Simulation summary

With hybrid DFT (HSE06), we obtain for SnGeS2 (Pmc21) a theoretical band gap E$_g$ of 1.30 eV.

With hybrid DFT (HSE06), we obtain for C$_{10}$H$_{14}$MgN$_4$O$_8$ (No. 2) a theoretical band gap E$_g$ of 4.77 eV.

Calculations on CoMn$_4$O$_8$ (No. 12) with hybrid DFT (HSE06) yield a theoretical band gap E$_g$ of 1.27 eV.

Calculations on C$_{14}$H$_{15}$NO$_2$ (No. 2) with hybrid DFT (HSE06) yield a theoretical band gap E$_g$ of 3.68 eV.

Calculations on TaZnGaAl (No. 119) with DFT (r2SCAN) yield a theoretical band gap E$_g$ of 0.00 eV.

With hybrid DFT (HSE06), we obtain for RbPrNb$_2$O$_7$ (No. 74) (remark: 4f levels left out) a theoretical band gap E$_g$ of 3.44 eV.

Calculations on LaBiTe (No. 62) with hybrid DFT (HSE06) yield a theoretical band gap E$_g$ of 0.44 eV.

With DFT (r2SCAN), we obtain for Ti$_8$Ir$_2$Ga (No. 12) a theoretical band gap E$_g$ of 0.00 eV.

With hybrid DFT (HSE06), we obtain for LaYIrO6 (P-31c) a theoretical band gap E$_g$ of 1.83 eV.

With hybrid DFT (HSE06), we obtain for Na$_3$CrRh$_2$Se$_6$ (No. 12) a theoretical band gap E$_g$ of 1.71 eV.

Calculations on LaFeGe2 (P-1) with DFT (r2SCAN) yield a theoretical band gap E$_g$ of 0.00 eV.

With hybrid DFT (HSE06), we obtain for NaOH·H$_2$O (No. 61) a theoretical band gap E$_g$ of 6.26 eV.

Calculations on C10H10O6 (P-1) with hybrid DFT (HSE06) yield a theoretical band gap E$_g$ of 4.45 eV.

Calculations on C$_6$H$_4$BrNO$_2$ (No. 14) with hybrid DFT (HSE06) yield a theoretical band gap E$_g$ of 4.30 eV.

Calculations on BaPu$_2$Cl$_8$ (No. 2) with hybrid DFT (HSE06) yield a theoretical band gap E$_g$ of 3.33 eV.

Calculations on RhPt3Cu2 (P4/mmm) with DFT (r2SCAN) yield a theoretical band gap E$_g$ of 0.00 eV.

Calculations on Sc8Ru2Sn (Imm2) with DFT (r2SCAN) yield a theoretical band gap E$_g$ of 0.00 eV.

Calculations on Tl2CeNpO6 (Fm-3m) with DFT (r2SCAN) yield a theoretical band gap E$_g$ of 1.49 eV.

Calculations on CrRhO4 (P21/c) with hybrid DFT (HSE06) yield a theoretical band gap E$_g$ of 0.00 eV.

Calculations on YSc$_3$O$_6$ (No. 11) with hybrid DFT (HSE06) yield a theoretical band gap E$_g$ of 4.27 eV.

Calculations on Cs$_3$K$_3$HgF$_8$ (No. 166) with hybrid DFT (HSE06) yield a theoretical band gap E$_g$ of 5.17 eV.

Calculations on rhombohedral Rb₄La₃CeSe₈ (R-3m) with hybrid DFT (HSE06) yield a theoretical band gap E$_g$ of 2.98 eV.

Calculations on K$_2$ZnSn (No. 63) with hybrid DFT (HSE06) yield a theoretical band gap E$_g$ of 0.59 eV.

With hybrid DFT (HSE06), we obtain for C$_7$H$_{12}$NO$_5$P (No. 2) a theoretical band gap E$_g$ of 4.95 eV.

With hybrid DFT (HSE06), we obtain for Rb$_5$As$_2$Br$_2$ (No. 64) a theoretical band gap E$_g$ of 0.64 eV.

Calculations on Y2MnPt4Al3 (P-4m2) with DFT (r2SCAN) yield a theoretical band gap E$_g$ of 0.00 eV.

With hybrid DFT (HSE06), we obtain for MgGa2As2 (P2/m) a theoretical band gap E$_g$ of 0.00 eV.

With r2SCAN+rVV10, we obtain for Hg3ZrSe2Cl6 (P-3m1) a theoretical band gap E$_g$ of 3.13 eV.

Calculations on AgZnInSe3 (Cm) with hybrid DFT (HSE06) yield a theoretical band gap E$_g$ of 0.95 eV.

Calculations on Na$_2$Cu$_2$HfSe$_4$ (No. 12) with DFT (r2SCAN) yield a theoretical band gap E$_g$ of 0.08 eV.

Calculations on Cs$_2$ZrI$_4$Cl$_2$ (No. 12) with hybrid DFT (HSE06) yield a theoretical band gap E$_g$ of 2.91 eV.

With hybrid DFT (HSE06), we obtain for PdSe$_2$O$_5$ (No. 15) a theoretical band gap E$_g$ of 2.86 eV.